Calculated properties

free-standing (111) slab of polar orthorhombic (Pca21) ZrO2 with 6 cation layers, P along [001], 1×2 supercell, 2 each of OH⁻ on the (+) polar surface and H⁺ on the (−) polar surface, Zr-site doping with 2 Al plus 1 O vacancy per 92 Å² supercell, Al in cation layer 1 counted from the (−) surface
functional: r²SCAN+rVV10
remark: this method missed its lab check; includes a lasting rearrangement of the host
segregation energy from the film's middle (negative if favorable): -1.133 eV per Al

hydroxylated α-Al2O3(0001), with 15.3 bridging OH per nm², reaction O-H* + O-Ta(NtBu)(NEt2)2* → (O)2Ta(NtBu)(NEt2)* + HNEt2 (later ligand exchange; following O-H* + Ta(NtBu)(NEt2)3 → O-Ta(NtBu)(NEt2)2* + HNEt2; the grafted Ta is bonded to one O and two OH of the surface), in-plane supercell area of 1.37 nm²
functional: r²SCAN+rVV10
zero-point correction to the activation barrier (from the start of the path): -0.09 eV
zero-point correction to the reaction energy (to the separated products): -0.01 eV